{"formula": "CoAgAl2 intermetallic", "sg": "P4/mmm, #123", "case": "neutral aluminum-on-cobalt antisite defect (AlCo), under -2.4% of biaxial strain in the (001) plane (on the ordered crystal's own axes), 32-atom cell", "xc": "revPBE", "remark": "doubtful", "net spin moment of the cell [μB]": 1.426}
{"formula": "ordered Cd0.2Zn0.8S", "sg": "R3m, #160", "case": "(11-20) face, 7.7 Å film", "xc": "DFT (LDA)", "remark": "doubtful: it includes the strain energy of another functional's geometry", "surface energy [J/m2]": 0.63}
{"formula": "Cs2SnBr2I4", "sg": "I4/mmm, #139", "xc": "SevenNet-l3i5+D3(BJ) (machine-learned potential)", "energy of formation [eV/atom]": -1.32}
{"formula": "cobalt boride Co2B", "case": "(101) film, about 8 Å thick", "xc": "DFT-PBEsol", "work function [eV]": 4.81}
{"formula": "Pt3Se2S4", "case": "sheet", "xc": "GFN1-xTB (tight binding)", "remark": "doubtful: the cell and its end members may not have kept one structure", "energy of mixing from PtSe2 and PtS2 as such sheets [meV/atom]": -10.31}
{"formula": "Hf2CN", "sg": "P4/mmm", "xc": "DFT-PBEsol", "energy of formation [eV/atom]": -1.55}
{"formula": "Si2CGe", "sg": "Pmn21, #31", "xc": "DFT-PBEsol", "volume [Å³/atom]": 14.7}
{"formula": "B2 LuAu", "sg": "Pm-3m, #221", "case": "(1 1 0) face, 7.4 Å film", "xc": "DFT (r2SCAN)", "surface energy [J/m2]": 1.18}
{"formula": "ordered Sc0.5Al0.5N", "sg": "C2/m, #12", "xc": "DFT-PBEsol", "lattice constant a [Å]": 10.03, "lattice constant b [Å]": 3.022, "lattice constant c [Å]": 5.259}
{"formula": "magnesium oxide MgO", "case": "(0 0 1) face, 8.5 Å film", "xc": "DFT-PBE", "mean distance to the nearest neighbour [Å]": 2.118, "distance between the film's outermost nuclei [Å]": 6.435, "shortest distance between two atoms [Å]": 2.108}
{"formula": "SiO2", "sg": "P1", "case": "Bi substituting for Si (site 3 of 4), 12.5% Bi", "xc": "DFT (LDA)", "net spin moment of the cell [μB]": 1, "largest spin moment on one atom [μB]": 0.186}
{"formula": "ordered Mg0.25Cd0.75O", "sg": "Amm2, #38", "case": "(0 1 0) face, 12.9 Å film", "xc": "hybrid DFT (HSE06)", "electron affinity [eV]": 4.61}
{"formula": "TiMoCS", "sg": "P-6m2, #187", "case": "(11-20) face, 8.0 Å film", "xc": "DFT-PBE", "density of states within about 0.2 eV of the Fermi level [states/eV per atom]": 0.627}
{"formula": "gallium antimonide GaSb", "sg": "I-4m2, #119", "xc": "DFT (r2SCAN)", "lattice constant a [Å]": 5.465, "lattice constant c [Å]": 3.135, "density [g/cm³]": 6.792, "mean distance to the nearest neighbour [Å]": 2.843, "shortest distance between two atoms [Å]": 2.843, "measured": "GaSb (zincblende, F-43m): density = 5610 kg/m³, or 5.61 g/cm³ (298 K)"}
{"formula": "NiAl3 intermetallic", "sg": "P-6m2, #187", "xc": "DFT-PBE", "density of states within about 0.4 eV of the Fermi level [states/eV per atom]": 0.436}
{"formula": "TaPO", "sg": "P21/c, #14", "case": "(0 1 0) face, 11.4 Å film", "xc": "DFT-PBE", "surface energy [J/m2]": 1.08}
{"formula": "In6PAs5", "sg": "P1, #1", "case": "neutral arsenic vacancy (VAs) (site 2 of 5), 24-atom cell, from the pure elements", "xc": "DFT (r2SCAN)", "defect formation energy [eV]": 2.78}
{"formula": "indium gallium aluminum arsenide InGaAlAs3", "sg": "Imm2, #44", "case": "neutral arsenic vacancy (VAs) (next to 2 Al and 2 In), 30-atom cell, from the pure elements", "xc": "DFT (LDA)", "remark": "doubtful: it includes the strain energy of another functional's geometry", "defect formation energy [eV]": 3.19}
{"formula": "MoGeSi", "sg": "I4mm", "case": "(110) surface, 11.4 Å film", "xc": "DFT-PBE", "calculated band gap [eV]": 0.00}
{"formula": "ordered Si0.5Ge0.5", "sg": "Imm2, #44", "case": "(0 1 0) face, 5.9 Å film, hydrogen-capped", "xc": "DFT-PBEsol", "ionization energy [eV]": 4.65}
{"formula": "Sr2NCl", "sg": "R-3m", "case": "S substituting for N, 1 in 7", "xc": "DFT-PBE", "lattice constant a [Å]": 3.972, "lattice constant c [Å]": 21.22, "mean distance from the doped site to its 6 nearest neighbours [Å]": 2.889, "change in volume per atom [%]": 2.518}
{"formula": "Si2N2O", "case": "(110) film, about 9 Å thick", "xc": "DFT-PBE", "electron affinity [eV]": 3.02}
{"formula": "BiCuSeO", "sg": "P4/nmm", "case": "(100) surface, 3.9 Å film", "xc": "PBE+D4", "calculated band gap [eV]": 0.41, "measured": "bulk BiCuSeO (ZrSiCuAs type, P4/nmm): band gap = 0.8 eV (indirect)"}
{"formula": "In3P2Sb", "sg": "P3m1, #156", "case": "(11-20) face, 6.5 Å film", "xc": "DFT-PBEsol", "electron affinity [eV]": 4.59}
{"formula": "arsenolamprite (As)", "case": "zinc substitutional (ZnAs), 1 in 24", "xc": "PBE+D3(BJ)", "lattice constant a [Å]": 3.727, "lattice constant b [Å]": 10.84, "lattice constant c [Å]": 4.292, "mean distance from the doped site to its 3 nearest neighbours [Å]": 2.445, "change in volume per atom [%]": -0.316}
{"formula": "scandium gallium oxide ScGaO3", "sg": "R32, #155", "xc": "rSCAN", "calculated band gap [eV]": 4.55}
{"formula": "Ga2GeSiO7", "sg": "Cm", "xc": "SevenNet-l3i5 (machine-learned potential)", "volume [Å³/atom]": 11.4}
{"formula": "PbBi", "sg": "Fm-3m", "xc": "DFT (LDA)", "remark": "doubtful", "density of states within about 0.2 eV of the Fermi level [states/eV per atom]": 0.703}
{"formula": "calcium lead molybdenum oxide CaPbMo2O8", "sg": "I-4, #82", "case": "oxygen-site chlorine (ClO) (site 1 of 2), 6.25% Cl", "xc": "DFT-PBEsol", "net spin moment of the cell [μB]": 1, "largest spin moment on one atom [μB]": 0.357}
{"formula": "Hg2MnReO6", "sg": "Fm-3m", "xc": "DFT (r2SCAN)", "remark": "not the ground state; doubtful: the cell and its end members may not have kept one structure", "energy of mixing from HgReO3 and HgMnO3 in the Pm-3m structure [meV/atom]": -73.41}
{"formula": "Sb2Se3", "sg": "Pnma, #62", "case": "sheet, 1 layer", "xc": "HSE06@PBE", "electron affinity [eV]": 4.12, "measured": "Sb2Se3 (Pnma): electron affinity = 4.15 eV"}
{"formula": "tantalum molybdenum nitride TaMoN2", "sg": "P-3m1, #164", "xc": "PET-OMat-S (machine-learned potential)", "elastic constant C44 [GPa]": 269.0, "Poisson's ratio (Hill average)": 0.250, "longitudinal speed of sound in a polycrystal [km/s]": 7.129, "transverse speed of sound in a polycrystal [km/s]": 4.118, "elastic Debye temperature [K]": 622.2}